Calculated properties

We ran r2SCAN on r2SCAN+rVV10 geometries on a C atom (in C12H14Hf; bonded to 3 H and C; one of 2 alike) of the adsorbed product of the step O-Hf(MeCp)2(OMe)* + H → O-Hf(MeCp)2* + MeOH (earlier: Hf(MeCp)2Me(OMe) binds at O-H and loses Me as CH4) on (101) surface of α-cristobalite SiO2 with a single-silanol density of 4.9 nm⁻² (coverage 0.61 × 10¹⁴ cm⁻²) (remark: the product may have lower forms) and found that its Bader charge of C (ground state) is 0.06 e, its Bader charge of C (with the core hole, counting its charge) is -1.09 e, its adsorbate's gain of Bader electrons with the core hole (which overstates the charge transfer) is 0.05 and its range of the initial-state C 1s shifts over the like atoms (highest less lowest) is 0.25 eV. When a C atom (in C8H11O2Si; bonded to 2 C and Si) of the adsorbed product of the step Si-H* + SiPh(OMe)3 → Si-SiPh(OMe)2* + MeOH on Si(100)-(2×1), with one H on each dimer atom (coverage 0.85 per nm²) is calculated with r2SCAN on r2SCAN+rVV10 geometries (remark: the product may have lower forms), the Bader charge of C (ground state) is -0.62 e, the Bader charge of C (with the core hole, counting its charge) is -1.49 e and the adsorbate's gain of Bader electrons with the core hole (which overstates the charge transfer) is 0.45. When a C atom (bonded to 3 H and C; one of 3 alike) of intact adsorbed NEt3 on O(2×2)/Ru(0001) surface with hcp-site O at 1/4 ML coverage (coverage 0.99 × 10¹⁴ cm⁻²) is calculated with r2SCAN on r2SCAN+rVV10 geometries, the Bader charge of C (ground state) is 0.04 e and the range of the initial-state C 1s shifts over the like atoms (highest less lowest) is 0.11 eV. We ran r2SCAN on r2SCAN+rVV10 geometries on a C atom (bonded to 3 C and Ru; one of 2 alike) of intact adsorbed Ru(EtCp)2 on Mo(110) (clean surface) (coverage 0.89 × 10¹⁴ cm⁻²) (remark: partly dissociated, with a bond stretched by over 18%) and found that its Bader charge of C (ground state) is -0.10 e, its Bader charge of C (with the core hole, counting its charge) is -1.14 e and its adsorbate's gain of Bader electrons with the core hole (which overstates the charge transfer) is 0.87. When a C atom (bonded to 3 F and C; C-F 1.33 to 1.35 Å, C-C 1.54 Å) of intact adsorbed hexafluoroacetylacetone (enol) on amorphous HfO2 with 6.7 OH per nm² (coverage 0.84 per nm²) is calculated with r2SCAN on r2SCAN+rVV10 geometries (remark: one small patch, and a learned potential made the glass; at best metastable, as a reacted form is lower; a bond of the surface opens), the Bader charge of C (ground state) is 1.84 e, the Bader charge of C (with the core hole, counting its charge) is 0.91 e and the adsorbate's gain of Bader electrons with the core hole (which overstates the charge transfer) is 0.19.